Simulation summary

* Hf(NEtMe)4 adsorbed on bare Ta(110), intact molecule, surface coverage 0.81 nm^-2: r2SCAN+rVV10 length of the shortest adsorbate-to-surface C-Ta bond 2.80 Å, length of the shortest adsorbate-to-surface N-Ta bond 2.26 Å, length of the shortest adsorbate-to-surface H-Ta bond 2.27 Å, maximum adsorption-induced Hf–N bond length change 0.150 Å, maximum adsorption-induced C–N bond length change 0.047 Å, maximum adsorption-induced C–H bond length change 0.031 Å